Calculated properties

r²SCAN run on LaZrSn (P4/nmm) finished: spontaneous magnetization = 0.047 T, DOS spin polarization at EF = -26 %
r2SCAN+rVV10 run on Cu(NO3)2 (P-1) finished: spontaneous magnetization = 0.12 T
r²SCAN run on MnNi₁₂Cu₃ (P4/mmm) finished: spontaneous magnetization = 0.73 T, DOS spin polarization at EF = -69 %
r2SCAN+U+rVV10 run on CuMnBr₅ (C2/c) finished: spontaneous magnetization = 0.19 T, DOS spin polarization at EF = 100 %